Simulation summary

We ran LDA on the (010) surface plane of orthorhombic copper germanium selenide (thickness t = 11.9 Å) (remark: doubtful) and found that its density of electronic states g(E) within roughly 0.2 eV on either side of the Fermi level is 0.170 states/eV per atom.
When a (0001) film of AgMg3 (about 12 Å thick, with Cd for the outermost Ag) is calculated with PBE (remark: doubtful), the density of electronic states g(E) within roughly 0.2 eV on either side of the Fermi level is 0.342 states/eV per atom.
We ran PBE on a thin (100)-oriented layer of vanadium dioxide (~9 Å thick, outermost O replaced by S) and found that its density of electronic states g(E) within roughly 0.2 eV on either side of the Fermi level is 0.382 states/eV per atom, its degree of spin polarisation around EF is 87.29 % and its largest single-site spin moment (m_max) is 1.041 μ_B.
We ran r2SCAN on the (110) surface of fcc Ca (Fm-3m) (17.4 Å film) and found that its density of electronic states g(E) within roughly 0.2 eV on either side of the Fermi level is 1.210 states/eV per atom.
We ran LDA on the (112̄0) surface plane of HfTiC (R3m) (thickness t = 7.9 Å) and found that its density of electronic states g(E) within roughly 0.2 eV on either side of the Fermi level is 0.916 states/eV per atom.
When Co2ZnSn (P4/mmm) is calculated with PW91, the density of electronic states g(E) within roughly 0.2 eV on either side of the Fermi level is 0.594 states/eV per atom, the average Fermi velocity is 2.955 10⁵ m/s, the degree of spin polarisation around EF is 17.78 % and the largest single-site spin moment (m_max) is 0.258 μ_B.
We ran PBE on a thin (101)-oriented layer of BaMn₂P₂ (thickness ≈ 7 Å) and found that its density of electronic states g(E) within roughly 0.2 eV on either side of the Fermi level is 0.798 states/eV per atom, its degree of spin polarisation around EF is -51.68 % and its largest single-site spin moment (m_max) is 2.697 μ_B.
We ran PBE on Ti₃Pd₅ (P4/mmm) and found that its density of electronic states g(E) within roughly 0.2 eV on either side of the Fermi level is 0.721 states/eV per atom.
We ran PBE on the (010) surface plane of orthorhombic tungsten diphosphide (thickness t = 22.4 Å) and found that its density of electronic states g(E) within roughly 0.2 eV on either side of the Fermi level is 0.288 states/eV per atom.
When a thin (110)-oriented layer of iron platinum (thickness ≈ 8 Å) is calculated with WC, the density of electronic states g(E) within roughly 0.2 eV on either side of the Fermi level is 1.112 states/eV per atom, the degree of spin polarisation around EF is -49.76 % and the largest single-site spin moment (m_max) is 3.088 μ_B.
We ran vdW-DF2 on the (100) surface plane of TaMoN (P4/nmm) (thickness t = 7.7 Å) and found that its density of electronic states g(E) within roughly 0.2 eV on either side of the Fermi level is 0.737 states/eV per atom.
When a thin (001)-oriented layer of WGeSi (~12 Å slab cut parallel to {101} of the tetragonal parent structure, with Ta occupying the outermost Ge sites) is calculated with PBE, the density of electronic states g(E) within roughly 0.2 eV on either side of the Fermi level is 0.451 states/eV per atom.